Ti6InSn [Pmm2]
functional: vdW-DF-C09
remark: doubtful: it includes the strain energy of another functional's geometry
formation energy: -0.23 eV/atom

Mg₂Rh₂Sn [P3̄m1]
functional: r²SCAN+SOC
formation energy: -0.46 eV/atom

CoPtSi₂W₂ [R3̄m]
functional: RPA@r²SCAN
formation energy: 0.41 eV/atom

Cd5BeSe4Te2 [P3m1]
functional: DFT-PBEsol
formation energy: -0.44 eV/atom

Eu2Pd2Ag [C2/c]
functional: MACE-MPA-0 (machine-learned potential)
formation energy: -0.61 eV/atom

Cu₃NbTi₄ [P4/mmm]
functional: DFT-PBEsol
formation energy: -0.02 eV/atom

KNp₂S₆ [Immm]
functional: SevenNet-l3i5 (machine-learned potential)
formation energy: -1.16 eV/atom

Ni2FeTaO6 [R3]
functional: OFR2
remark: doubtful: it includes the strain energy of another functional's geometry
formation energy: -1.72 eV/atom

Co₄Ge₄TiV₃ [Pm]
functional: AM05
remark: doubtful: it includes the strain energy of another functional's geometry
formation energy: -0.46 eV/atom

Be₃HgS₄ [P4̄3m]
functional: DFT-PBEsol
formation energy: -0.77 eV/atom

CaCl₃In [R3m]
functional: DFT-PBEsol
formation energy: -1.77 eV/atom

C₂InSiTi₄ [P6̄m2]
functional: DFT (LDA)
formation energy: -0.83 eV/atom

CaSn2Se3 [Immm]
functional: DFT (LDA)
remark: doubtful: it includes the strain energy of another functional's geometry
formation energy: -0.95 eV/atom

Ba₄Hf₃O₁₁Ti [P4mm]
functional: hybrid DFT (HSE06)
formation energy: -3.24 eV/atom

Al₆CuPtRh [P4mm]
functional: DFT (LDA)
remark: doubtful: it includes the strain energy of another functional's geometry
formation energy: -0.45 eV/atom

MoNbS₄ [R3m]
functional: rev-vdW-DF2
formation energy: -1.11 eV/atom

KMgRbSnTe₄ [P422]
functional: revTPSS
remark: doubtful: it includes the strain energy of another functional's geometry
formation energy: -0.80 eV/atom

Cu₃IrSc₄ [I4/mmm], I4/mmm site ordering, fraction of unlike pairs = 42%
functional: DFT (r2SCAN)
formation energy: -0.52 eV/atom

CuGe₂NiSc [I4̄m2]
functional: MACE-MPA-0 (machine-learned potential)
formation energy: -0.50 eV/atom

AgW₄ [I4/m]
functional: DFT (LDA)
remark: doubtful: it includes the strain energy of another functional's geometry
formation energy: 0.47 eV/atom

Nb₃S₅TaTe₃ [P3m1]
functional: SCAN+rVV10
formation energy: -0.91 eV/atom

Ni₃Ti₂ [Cmcm]
functional: BEEF-vdW
remark: doubtful: it includes the strain energy of another functional's geometry
formation energy: -0.41 eV/atom

Ir₂Pb [Pnma]
functional: DFT-PBEsol
formation energy: 0.55 eV/atom

Au₂Ni₅Sn [I4/mmm]
functional: SevenNet-0 (machine-learned potential)
formation energy: -0.04 eV/atom

AgCaFeSi₂ [I4̄m2]
functional: OFR2
remark: not the ground state; doubtful: it includes the strain energy of another functional's geometry
formation energy: -0.26 eV/atom

ordered AlAs₀.₈P₀.₂ [I4̄]
functional: DFT (r2SCAN)
formation energy: -0.65 eV/atom

CdSn2S3 [I4/mmm]
functional: vdW-DF2
remark: doubtful: it includes the strain energy of another functional's geometry
formation energy: -0.54 eV/atom

Cd₂HgMgSTe₃ [Pm]
functional: DFT-PBEsol
formation energy: -0.45 eV/atom

MoWIr4Cd2 [P4/mmm]
functional: PET-OMat-S (machine-learned potential)
formation energy: -0.14 eV/atom

Hf₃Ir₅ [Pbam]
functional: vdW-DF-cx
remark: doubtful: it includes the strain energy of another functional's geometry
formation energy: -0.89 eV/atom

ordered BaZn₀.₅Cd₀.₅ [Imm2]
functional: hybrid DFT (HSE06)
formation energy: -0.17 eV/atom

Cu₃Ta₂Ti₂ [P3m1]
functional: DFT (r2SCAN)
formation energy: -0.02 eV/atom